First-principles data

compound & symmetry & system & method & result \\
\hline
Bi2RuFeO6 & R3 & -3% equibiaxial strain in (11-20), other strain components zero & PBEsol & mean distance to the nearest neighbour 2.021 Å; shortest distance from Bi to its first shell of neighbours 2.331 Å; longest distance from Bi to its first shell of neighbours 2.435 Å \\
Cu3Sn & Pm-3m & in the Pt3Sn lattice & PBEsol & mean distance to the nearest neighbour 2.833 Å; mean distance from the Cu site to its 12 nearest neighbours 2.833 Å \\
ordered W0.375Mo0.625N & P3m1 & +3% equibiaxial strain in (0001), other strain components zero & PBE & mean distance to the nearest neighbour 2.186 Å; shortest distance from N to its first shell of neighbours 2.175 Å; longest distance from N to its first shell of neighbours 2.301 Å \\
LiMnO2 & P2/c & +3% shear strain between [001] and [010] & PBE & mean distance to the nearest neighbour 1.950 Å; shortest distance from Mn to its first shell of neighbours 1.903 Å; longest distance from Mn to its first shell of neighbours 1.946 Å \\
Hf2ZrTaSe8 & P2/m & +1% axial strain along [010] at fixed cross-section & r2SCAN+D3(BJ) & mean distance to the nearest neighbour 2.640 Å; shortest distance from Ta to its first shell of neighbours 2.609 Å; longest distance from Ta to its first shell of neighbours 2.629 Å \\
beta-tin nitride & P6_3/m & +2% equibiaxial strain in (11-20), other strain components zero & PBE & mean distance to the nearest neighbour 2.075 Å; shortest distance from Sn to its first shell of neighbours 2.068 Å; longest distance from Sn to its first shell of neighbours 2.097 Å \\
InAlGa2As2Bi2 & Pm & +3.6% shear, axes [001] and [010] & PBEsol & mean distance to the nearest neighbour 2.551 Å; shortest distance from Al to its first shell of neighbours 2.474 Å; longest distance from Al to its first shell of neighbours 2.739 Å \\
HgPbF6 & P4/mmm & in the HgGeF6 lattice & r2SCAN+D3(BJ) & mean distance to the nearest neighbour 2.048 Å; mean distance from the Pb site to its 2 nearest neighbours 2.048 Å \\